Relaxed structures from a DFT study of one Li atom on free-standing pristine monolayer 1H-WSe2, at 6% biaxial tension

They can include metastable forms and reference structures, such as a clean host or a free molecule. Learned potentials proposed many of the starting structures, and made any amorphous part.

A slab (LiSe54W27, net moment 1 μB), relaxed in r2SCAN+rVV10:
82
Lattice="15.7371 9.0858 0 -15.7371 9.0858 0 0 0 17" pbc="T T F"
Se -1.75 1.015 6.212
Se 1.76 1.016 6.188
Se -3.505 4.038 6.185
Se 0.007 4.039 6.186
Se 3.503 4.042 6.184
Se 6.998 4.04 6.184
Se -12.237 7.073 6.186
Se -8.743 7.068 6.18
Se -5.248 7.066 6.178
Se -1.749 7.06 6.182
Se 1.75 7.067 6.179
Se 5.244 7.069 6.18
Se 8.737 7.072 6.188
Se 12.233 7.062 6.211
Se -10.487 10.1 6.183
Se -6.995 10.094 6.179
Se -3.497 10.088 6.182
Se -0.002 10.089 6.182
Se 3.495 10.095 6.179
Se 6.987 10.099 6.183
Se 10.479 10.102 6.188
Se -5.245 13.117 6.184
Se -1.751 13.11 6.187
Se 1.745 13.118 6.187
Se 5.239 13.128 6.182
Se 8.736 13.126 6.184
Se 0.004 16.15 6.211
W 0.025 2.03 7.791
W 3.507 2.026 7.788
W -1.751 5.044 7.782
W -8.748 5.051 7.78
W -5.252 5.052 7.781
W 1.754 5.054 7.781
W 5.25 5.053 7.782
W -13.967 8.093 7.792
W -10.485 8.08 7.782
W -6.994 8.076 7.778
W -3.5 8.07 7.779
W 0.001 8.072 7.779
W 3.496 8.077 7.778
W 6.984 8.08 7.782
W 10.468 8.094 7.792
W 13.987 8.075 7.798
W -8.739 11.105 7.78
W -5.248 11.097 7.781
W -1.749 11.091 7.786
W 1.748 11.096 7.781
W 5.239 11.107 7.78
W 8.731 11.11 7.787
W 12.212 11.118 7.792
W -6.991 14.132 7.784
W -3.497 14.103 7.792
W -0.007 14.106 7.791
W 3.495 14.136 7.784
Se 1.769 1.022 9.391
Se -1.75 1.053 9.378
Se -7.003 4.046 9.381
Se 3.504 4.047 9.381
Se 6.996 4.039 9.379
Se -3.508 4.052 9.383
Se 0.009 4.052 9.382
Se 12.201 7.044 9.379
Se -12.223 7.069 9.383
Se -8.739 7.068 9.379
Se -5.248 7.069 9.379
Se -1.75 7.064 9.377
Se 1.751 7.07 9.379
Se 5.241 7.069 9.381
Se 8.724 7.069 9.382
Se -10.481 10.098 9.382
Se -6.996 10.091 9.379
Se -3.501 10.083 9.38
Se 0.002 10.084 9.381
Se 3.496 10.092 9.38
Se 6.981 10.099 9.382
Se 10.469 10.107 9.392
Se -5.253 13.106 9.384
Se -1.751 13.098 9.391
Se 1.754 13.108 9.382
Se 5.242 13.126 9.379
Se 0.036 16.131 9.38
Li 13.987 8.076 10.822

A slab (LiSe54W27, net moment 1 μB), relaxed in r2SCAN+rVV10:
82
Lattice="15.7371 9.0858 0 -15.7371 9.0858 0 0 0 17" pbc="T T F"
Se -1.76 1.015 6.181
Se 1.758 1.015 6.181
Se -7.001 4.042 6.156
Se -3.508 4.042 6.159
Se 0 4.04 6.162
Se 3.506 4.043 6.161
Se 7 4.042 6.159
Se -12.24 7.066 6.161
Se -8.746 7.07 6.156
Se -5.25 7.069 6.154
Se -1.751 7.063 6.157
Se 1.75 7.064 6.156
Se 5.248 7.068 6.155
Se 8.743 7.07 6.158
Se 12.237 7.064 6.163
Se -10.485 10.103 6.16
Se -6.992 10.099 6.155
Se -3.498 10.091 6.155
Se -0.001 10.089 6.155
Se 3.496 10.091 6.153
Se 6.99 10.097 6.154
Se 10.482 10.102 6.158
Se -5.244 13.123 6.157
Se -1.75 13.112 6.16
Se 1.745 13.113 6.16
Se 5.241 13.124 6.155
Se 0 16.14 6.18
W -3.529 2.037 7.765
W 0 2.034 7.764
W 3.523 2.035 7.766
W -8.748 5.049 7.753
W -1.756 5.047 7.758
W 8.747 5.049 7.757
W -5.255 5.054 7.757
W 1.752 5.051 7.758
W 5.255 5.055 7.759
W -13.976 8.068 7.764
W -10.49 8.079 7.758
W -6.994 8.08 7.753
W -3.501 8.074 7.753
W 0.001 8.073 7.755
W 3.498 8.074 7.754
W 6.993 8.08 7.754
W 10.486 8.083 7.758
W -8.734 11.108 7.758
W -5.245 11.104 7.755
W -1.75 11.093 7.757
W 1.748 11.094 7.756
W 5.242 11.104 7.753
W 8.733 11.109 7.756
W -3.499 14.126 7.759
W -0.002 14.101 7.765
W 3.495 14.129 7.757
W -1.762 17.152 7.763
Se -1.777 1.024 9.352
Se 1.774 1.024 9.355
Se -7.004 4.043 9.353
Se 7.002 4.042 9.356
Se -3.512 4.054 9.359
Se -0.001 4.053 9.357
Se 3.509 4.055 9.359
Se -12.228 7.058 9.358
Se -8.741 7.068 9.352
Se -5.251 7.072 9.353
Se -1.752 7.068 9.352
Se 1.751 7.069 9.354
Se 5.248 7.073 9.354
Se 8.74 7.07 9.353
Se 12.226 7.059 9.356
Se -10.472 10.098 9.358
Se -6.99 10.096 9.354
Se -3.5 10.089 9.354
Se 0 10.086 9.355
Se 3.498 10.09 9.354
Se 6.986 10.098 9.354
Se 10.469 10.1 9.359
Se -5.246 13.12 9.356
Se -1.757 13.102 9.358
Se 1.755 13.103 9.357
Se 5.245 13.121 9.353
Se -0.001 16.121 9.355
Li -0.002 0.003 10.847

A slab (LiSe54W27, net moment 1 μB), relaxed in r2SCAN+rVV10:
82
Lattice="15.7371 9.0858 0 -15.7371 9.0858 0 0 0 17" pbc="T T F"
Se -6.98 4.03 6.185
Se -3.491 4.032 6.186
Se 0.02 4.032 6.207
Se 3.531 4.034 6.186
Se -8.729 7.057 6.185
Se -5.234 7.058 6.184
Se -1.736 7.056 6.186
Se 1.777 7.056 6.184
Se 5.274 7.057 6.185
Se 8.769 7.058 6.185
Se -13.962 10.08 6.208
Se -10.467 10.089 6.188
Se -6.974 10.085 6.182
Se -3.479 10.083 6.181
Se 0.021 10.077 6.184
Se 3.52 10.083 6.182
Se 7.014 10.085 6.182
Se 10.507 10.089 6.186
Se 14.002 10.081 6.208
Se -8.716 13.116 6.185
Se -5.224 13.11 6.182
Se -1.728 13.104 6.185
Se 1.768 13.104 6.185
Se 5.265 13.11 6.182
Se -3.475 16.133 6.187
Se 0.021 16.125 6.185
Se 3.515 16.133 6.186
W -3.5 2.024 7.791
W 0.02 2.007 7.793
W -5.236 5.042 7.788
W -1.754 5.044 7.788
W 1.795 5.047 7.788
W 5.277 5.041 7.788
W -10.476 8.064 7.785
W -6.979 8.068 7.783
W -3.485 8.069 7.783
W 0.022 8.061 7.783
W 3.524 8.068 7.783
W 7.019 8.068 7.783
W 10.514 8.068 7.784
W -12.199 11.111 7.791
W -8.715 11.096 7.784
W -5.226 11.092 7.781
W -1.73 11.086 7.782
W 1.77 11.087 7.782
W 5.266 11.092 7.781
W 8.757 11.096 7.784
W -6.968 14.123 7.783
W -3.478 14.112 7.783
W 0.02 14.109 7.788
W 3.518 14.113 7.784
W 7.009 14.123 7.783
W -1.722 17.123 7.788
W 1.766 17.121 7.789
Se -3.498 4.038 9.39
Se 3.537 4.039 9.39
Se 0.021 4.068 9.376
Se -8.727 7.056 9.381
Se -5.234 7.063 9.383
Se -1.739 7.067 9.38
Se 1.779 7.067 9.382
Se 5.275 7.062 9.383
Se 8.767 7.057 9.381
Se -13.934 10.061 9.376
Se -10.456 10.086 9.383
Se -6.971 10.085 9.383
Se -3.48 10.084 9.382
Se 0.021 10.078 9.38
Se 3.521 10.084 9.381
Se 7.012 10.085 9.382
Se 10.496 10.086 9.385
Se 13.974 10.062 9.376
Se -8.711 13.115 9.383
Se -5.225 13.108 9.382
Se -1.731 13.1 9.383
Se 1.771 13.1 9.383
Se 5.266 13.108 9.382
Se 8.752 13.115 9.383
Se -3.481 16.126 9.381
Se 0.021 16.117 9.39
Se 3.522 16.125 9.384
Li 0.02 2.006 10.819

A slab (LiSe54W27, net moment 1 μB), relaxed in r2SCAN+rVV10:
82
Lattice="15.7371 9.0858 0 -15.7371 9.0858 0 0 0 17" pbc="T T F"
Se -0.001 4.229 6.826
Se -12.075 6.971 6.826
Se 12.073 6.971 6.825
Se -6.97 4.024 6.901
Se 6.968 4.023 6.9
Se -3.491 4.053 6.899
Se 3.49 4.053 6.9
Se -8.691 7.046 6.898
Se 8.689 7.046 6.898
Se -5.229 7.069 6.893
Se -1.759 7.123 6.898
Se 1.756 7.123 6.898
Se 5.227 7.069 6.893
Se -10.483 10.082 6.9
Se -7.002 10.078 6.893
Se -3.51 10.109 6.893
Se -0.001 10.124 6.901
Se 3.507 10.109 6.893
Se 7 10.078 6.893
Se 10.48 10.082 6.899
Se -5.291 13.088 6.897
Se -1.766 13.122 6.899
Se 1.764 13.122 6.9
Se 5.289 13.088 6.898
Se -1.753 1.012 6.953
Se 1.751 1.012 6.953
Se -0.001 16.149 6.953
Li -0.001 0 8.496
W -3.527 2.036 8.5
W 3.526 2.036 8.5
W -0.001 2.379 8.5
W -8.709 5.027 8.5
W 8.707 5.027 8.5
W -5.229 5.056 8.5
W -1.745 5.11 8.5
W 1.743 5.109 8.5
W 5.227 5.056 8.5
W -13.678 7.897 8.501
W 13.676 7.896 8.5
W -10.441 8.041 8.501
W 10.439 8.041 8.5
W -6.967 8.068 8.5
W -3.505 8.105 8.5
W -0.001 8.117 8.5
W 3.503 8.105 8.5
W 6.965 8.067 8.5
W -8.745 11.085 8.5
W -5.268 11.085 8.5
W -1.766 11.116 8.5
W 1.764 11.116 8.5
W 5.266 11.084 8.5
W 8.743 11.085 8.5
W -3.555 14.106 8.5
W -0.001 14.1 8.5
W 3.552 14.106 8.501
Se -1.752 1.011 10.047
Se 1.75 1.011 10.047
Se -0.001 16.15 10.047
Se -6.971 4.023 10.1
Se 6.968 4.024 10.099
Se -3.492 4.053 10.101
Se 3.49 4.053 10.101
Se -8.691 7.046 10.102
Se 8.689 7.046 10.102
Se -5.229 7.069 10.107
Se -1.759 7.123 10.102
Se 1.757 7.123 10.102
Se 5.227 7.069 10.106
Se -10.482 10.082 10.101
Se -7.002 10.078 10.106
Se -3.509 10.109 10.107
Se -0.001 10.124 10.099
Se 3.507 10.109 10.107
Se 7 10.078 10.107
Se 10.48 10.082 10.101
Se -5.291 13.088 10.102
Se -1.766 13.122 10.1
Se 1.764 13.122 10.101
Se 5.289 13.088 10.102
Se -0.001 4.23 10.175
Se -12.075 6.971 10.175
Se 12.073 6.971 10.174

A slab (LiSe54W27, net moment 1 μB), relaxed in r2SCAN+rVV10:
82
Lattice="15.7371 9.0858 0 -15.7371 9.0858 0 0 0 17" pbc="T T F"
Se 1.772 1.249 6.445
Se -0.025 4.149 6.446
Se 3.483 4.275 6.375
Se -8.547 6.937 6.375
Se -12.025 6.967 6.446
Se 5.33 13.047 6.444
Se -3.47 4.006 6.468
Se -5.205 7.028 6.455
Se 8.692 7.024 6.453
Se -1.761 7.105 6.45
Se 5.232 7.122 6.454
Se 1.716 7.164 6.456
Se -10.635 10.012 6.494
Se 10.511 10.044 6.471
Se 13.999 10.027 6.517
Se -7.057 10.065 6.458
Se -3.56 10.073 6.454
Se -0.034 10.139 6.47
Se 3.481 10.136 6.467
Se 7.021 10.066 6.451
Se 8.81 13.048 6.456
Se -8.801 13.086 6.458
Se -5.325 13.079 6.467
Se -1.854 13.069 6.49
Se 1.694 13.169 6.519
Se -3.595 16.09 6.491
Se -0.105 16.091 6.701
W -12.565 8.899 8.03
W -0.057 2.175 8.061
W 3.45 2.424 8.052
W -5.209 5.006 8.061
W 8.668 5.01 8.063
W -1.759 5.103 8.063
W 5.22 5.106 8.056
W 1.741 5.159 8.059
W -10.166 7.834 8.052
W -6.958 8.026 8.056
W 10.411 8.022 8.075
W -3.506 8.071 8.059
W -0.035 8.13 8.064
W 3.479 8.13 8.061
W 6.985 8.072 8.059
W 8.771 11.049 8.064
W -8.824 11.059 8.055
W -5.317 11.059 8.063
W -1.835 11.062 8.076
W 1.724 11.13 8.08
W 5.287 11.069 8.063
W 12.25 11.072 8.08
W 3.606 14.005 8.061
W -3.606 14.07 8.093
W -0.163 14.052 8.145
W 7.086 14.072 8.059
W -1.901 17.067 8.146
Se -10.637 10.011 9.603
Se 1.763 1.25 9.653
Se -3.474 4.022 9.667
Se -0.021 4.156 9.676
Se 3.484 4.275 9.736
Se -8.546 6.938 9.735
Se -12.028 6.96 9.652
Se -5.208 7.03 9.662
Se 8.674 7.021 9.676
Se 12.068 6.991 9.712
Se -1.764 7.105 9.672
Se 5.232 7.119 9.661
Se 1.719 7.16 9.665
Se 10.496 10.049 9.674
Se -7.064 10.061 9.657
Se -3.572 10.059 9.675
Se -0.037 10.123 9.675
Se 3.494 10.124 9.667
Se 7.019 10.063 9.672
Se 13.998 10.077 9.673
Se -1.901 13.012 9.713
Se 5.338 13.046 9.677
Se -8.807 13.082 9.657
Se -5.349 13.064 9.677
Se 1.735 13.145 9.671
Se 8.808 13.053 9.666
Se -0.405 15.92 9.897
Li 1.602 17.078 10.625

A slab (LiSe54W27, net moment 1 μB), relaxed in r2SCAN+rVV10:
82
Lattice="15.7371 9.0858 0 -15.7371 9.0858 0 0 0 17" pbc="T T F"
Se 3.48 4.238 6.814
Se -8.461 6.917 6.809
Se 1.78 1.137 6.908
Se -3.454 4.01 6.894
Se -0.006 4.126 6.873
Se -11.912 6.995 6.87
Se -5.155 7.02 6.891
Se 8.65 7.017 6.883
Se 12.033 6.977 6.866
Se -1.727 7.096 6.886
Se 1.73 7.149 6.893
Se 5.216 7.111 6.894
Se -10.567 10.025 6.942
Se 10.489 10.039 6.893
Se -7.016 10.053 6.896
Se -3.535 10.062 6.888
Se -0.009 10.145 6.897
Se 3.485 10.147 6.898
Se 7.006 10.069 6.887
Se 13.97 10.058 6.919
Se -1.885 13.042 6.888
Se 8.838 13.037 6.89
Se -8.802 13.08 6.898
Se -5.345 13.061 6.892
Se 5.349 13.071 6.897
Se 1.726 13.217 6.929
Se -0.359 16 6.857
W -0.045 2.161 8.494
W 3.458 2.391 8.497
W -8.6 4.98 8.5
W -5.179 5 8.497
W 8.658 5.007 8.498
W -1.733 5.087 8.496
W 1.745 5.133 8.496
W 5.21 5.09 8.498
W -10.054 7.811 8.501
W -6.894 8.016 8.5
W 10.374 8.012 8.495
W 13.721 7.962 8.494
W -3.464 8.064 8.498
W -0.011 8.132 8.497
W 3.478 8.134 8.497
W 6.963 8.071 8.497
W -12.419 8.874 8.499
W 8.769 11.042 8.497
W -8.77 11.057 8.5
W -5.291 11.051 8.499
W -1.813 11.066 8.498
W 5.282 11.081 8.499
W 12.236 11.072 8.495
W 1.737 11.168 8.499
W -3.63 14.068 8.496
W -0.19 14.08 8.498
W 3.632 14.084 8.5
Li 0.669 17.451 8.505
Se 1.778 1.14 10.087
Se -3.453 4.008 10.098
Se -0.007 4.125 10.118
Se -11.913 6.995 10.13
Se -5.154 7.019 10.105
Se 8.652 7.019 10.11
Se 12.033 6.979 10.124
Se -1.727 7.094 10.108
Se 1.729 7.147 10.1
Se 5.217 7.111 10.101
Se -10.57 10.028 10.058
Se 10.491 10.037 10.098
Se -7.016 10.053 10.103
Se -3.534 10.062 10.109
Se -0.009 10.144 10.099
Se 3.485 10.145 10.099
Se 7.008 10.068 10.108
Se 13.97 10.058 10.069
Se -1.886 13.043 10.106
Se 8.84 13.036 10.106
Se -8.802 13.082 10.099
Se -5.343 13.062 10.104
Se 5.349 13.07 10.103
Se 1.724 13.216 10.069
Se -0.367 15.998 10.14
Se 3.479 4.239 10.18
Se -8.46 6.917 10.191
